Mg$_2$SiO$_4$ (Cmc2$_1$); r2SCAN; largest phonon frequency in the Brillouin zone 931 1/cm; highest longitudinal-optic mode frequency at the Brillouin zone centre 931 1/cm; arithmetic mean of the phonon frequencies 460 1/cm; equivalent Debye temperature for the first phonon frequency moment 882 K; largest phonon band gap 0 1/cm; zero-point energy 85.5 meV atom⁻¹ [expt.: Mg2SiO4 (forsterite, Pnma): Debye temperature = 768 K (calorimetric, low-temperature limit)]
ZnBi$_2$O$_6$ (P$\bar{3}$1m); r2SCAN (remark: may be too low, without LO-TO splitting); largest phonon frequency in the Brillouin zone 596 1/cm
Ru$_2$ScSr$_6$O$_{12}$ (C2/m); r2SCAN (remark: may be too low, without LO-TO splitting); largest phonon frequency in the Brillouin zone 811 1/cm
BaTiO3 (C2/c); r2SCAN; largest phonon frequency in the Brillouin zone 807 1/cm; highest longitudinal-optic mode frequency at the Brillouin zone centre 807 1/cm; arithmetic mean of the phonon frequencies 323 1/cm; equivalent Debye temperature for the first phonon frequency moment 619 K; largest phonon band gap 19 1/cm; zero-point energy 60.0 meV atom⁻¹
Ru$_4$Cu$_3$LaO$_{12}$ (Im$\bar{3}$); r2SCAN (remark: may be too low, without LO-TO splitting); largest phonon frequency in the Brillouin zone 587 1/cm
ZnAlF$_5$·2H$_2$O (Imma); r2SCAN; largest phonon frequency in the Brillouin zone 3673 1/cm; highest longitudinal-optic mode frequency at the Brillouin zone centre 3673 1/cm; arithmetic mean of the phonon frequencies 749 1/cm; equivalent Debye temperature for the first phonon frequency moment 1438 K; largest phonon band gap 1843 1/cm; zero-point energy 139.4 meV atom⁻¹
CuCo$_3$N (Pm$\bar{3}$m); r2SCAN; largest phonon frequency in the Brillouin zone 697 1/cm; arithmetic mean of the phonon frequencies 284 1/cm; equivalent Debye temperature for the first phonon frequency moment 544 K; largest phonon band gap 254 1/cm; zero-point energy 52.8 meV atom⁻¹; specific heat at constant volume at 298 K 0.408 kJ/(kg K)
BiLa$_2$O$_2$ (I4/mmm); r2SCAN (remark: has imaginary modes; may be too low, without LO-TO splitting); largest phonon frequency in the Brillouin zone 523 1/cm
BiAuNa$_2$ (Cmcm); r2SCAN+rVV10; largest phonon frequency in the Brillouin zone 205 1/cm; arithmetic mean of the phonon frequencies 101 1/cm; equivalent Debye temperature for the first phonon frequency moment 193 K; largest phonon band gap 0 1/cm; zero-point energy 18.7 meV atom⁻¹; specific heat at constant volume at 298 K 0.215 kJ/(kg K)
BaSn(BO3)2 (R-3); r2SCAN; largest phonon frequency in the Brillouin zone 1383 1/cm; highest longitudinal-optic mode frequency at the Brillouin zone centre 1383 1/cm; arithmetic mean of the phonon frequencies 506 1/cm; equivalent Debye temperature for the first phonon frequency moment 970 K; largest phonon band gap 231 1/cm; zero-point energy 94.0 meV atom⁻¹
Ho$_2$Se$_3$ (Fddd); r2SCAN+rVV10; largest phonon frequency in the Brillouin zone 223 1/cm; highest longitudinal-optic mode frequency at the Brillouin zone centre 223 1/cm; arithmetic mean of the phonon frequencies 128 1/cm; equivalent Debye temperature for the first phonon frequency moment 246 K; largest phonon band gap 0 1/cm; zero-point energy 23.8 meV atom⁻¹
PbBrCl (Pnma); r2SCAN+rVV10; largest phonon frequency in the Brillouin zone 210 1/cm; highest longitudinal-optic mode frequency at the Brillouin zone centre 210 1/cm; arithmetic mean of the phonon frequencies 100 1/cm; equivalent Debye temperature for the first phonon frequency moment 193 K; largest phonon band gap 0 1/cm; zero-point energy 18.7 meV atom⁻¹
Li$_4$Be$_3$P$_3$O$_{12}$Cl (P$\bar{4}$3n); r2SCAN; largest phonon frequency in the Brillouin zone 1161 1/cm; arithmetic mean of the phonon frequencies 535 1/cm; equivalent Debye temperature for the first phonon frequency moment 1026 K; largest phonon band gap 166 1/cm; zero-point energy 99.5 meV atom⁻¹; specific heat at constant volume at 298 K 0.931 kJ/(kg K)
RhInZnO$_4$ (Imma); r2SCAN; largest phonon frequency in the Brillouin zone 640 1/cm; highest longitudinal-optic mode frequency at the Brillouin zone centre 640 1/cm; arithmetic mean of the phonon frequencies 352 1/cm; equivalent Debye temperature for the first phonon frequency moment 675 K; largest phonon band gap 22 1/cm; zero-point energy 65.4 meV atom⁻¹
USr$_6$O$_8$ (Fm$\bar{3}$m); r2SCAN+U; largest phonon frequency in the Brillouin zone 551 1/cm; arithmetic mean of the phonon frequencies 233 1/cm; equivalent Debye temperature for the first phonon frequency moment 446 K; largest phonon band gap 44 1/cm; zero-point energy 43.3 meV atom⁻¹; specific heat at constant volume at 298 K 0.371 kJ/(kg K)
Ca$_3$Al$_2$Se$_6$O$_{18}$ (R$\bar{3}$c); r2SCAN; largest phonon frequency in the Brillouin zone 881 1/cm; highest longitudinal-optic mode frequency at the Brillouin zone centre 881 1/cm; arithmetic mean of the phonon frequencies 383 1/cm; equivalent Debye temperature for the first phonon frequency moment 736 K; largest phonon band gap 56 1/cm; zero-point energy 71.3 meV atom⁻¹
SrBi2Te4 (R-3m); r2SCAN+rVV10; largest phonon frequency in the Brillouin zone 169 1/cm; highest longitudinal-optic mode frequency at the Brillouin zone centre 169 1/cm; arithmetic mean of the phonon frequencies 87 1/cm; equivalent Debye temperature for the first phonon frequency moment 167 K; largest phonon band gap 0 1/cm; zero-point energy 16.2 meV atom⁻¹
SnMn$_2$S$_6$ (C2/m); r2SCAN+rVV10; largest phonon frequency in the Brillouin zone 378 1/cm; arithmetic mean of the phonon frequencies 234 1/cm; equivalent Debye temperature for the first phonon frequency moment 450 K; largest phonon band gap 13 1/cm; zero-point energy 43.6 meV atom⁻¹; specific heat at constant volume at 298 K 0.474 kJ/(kg K)
CdCaSrP$_2$ (Cmc2$_1$); r2SCAN+rVV10; largest phonon frequency in the Brillouin zone 327 1/cm; highest longitudinal-optic mode frequency at the Brillouin zone centre 327 1/cm; arithmetic mean of the phonon frequencies 173 1/cm; equivalent Debye temperature for the first phonon frequency moment 331 K; largest phonon band gap 0 1/cm; zero-point energy 32.1 meV atom⁻¹
Mg$_2$Ba$_3$Sb$_4$ (C2/m); r2SCAN+rVV10 (remark: may be too low, without LO-TO splitting); largest phonon frequency in the Brillouin zone 251 1/cm
NiYGe$_2$ (Cmcm); r2SCAN; largest phonon frequency in the Brillouin zone 292 1/cm; arithmetic mean of the phonon frequencies 165 1/cm; equivalent Debye temperature for the first phonon frequency moment 316 K; largest phonon band gap 10 1/cm; zero-point energy 30.7 meV atom⁻¹; specific heat at constant volume at 298 K 0.321 kJ/(kg K)
FeTlCs$_2$F$_6$ (Fm$\bar{3}$m); r2SCAN+U; largest phonon frequency in the Brillouin zone 512 1/cm; arithmetic mean of the phonon frequencies 177 1/cm; equivalent Debye temperature for the first phonon frequency moment 340 K; largest phonon band gap 77 1/cm; zero-point energy 32.9 meV atom⁻¹; specific heat at constant volume at 298 K 0.356 kJ/(kg K)
CsTmZnSe3 (Cmcm); r2SCAN+rVV10; largest phonon frequency in the Brillouin zone 249 1/cm; highest longitudinal-optic mode frequency at the Brillouin zone centre 249 1/cm; arithmetic mean of the phonon frequencies 122 1/cm; equivalent Debye temperature for the first phonon frequency moment 233 K; largest phonon band gap 14 1/cm; zero-point energy 22.6 meV atom⁻¹
InNaK$_2$Cl$_6$ (P2$_1$/c); r2SCAN+rVV10; largest phonon frequency in the Brillouin zone 303 1/cm; highest longitudinal-optic mode frequency at the Brillouin zone centre 303 1/cm; arithmetic mean of the phonon frequencies 142 1/cm; equivalent Debye temperature for the first phonon frequency moment 272 K; largest phonon band gap 11 1/cm; zero-point energy 26.3 meV atom⁻¹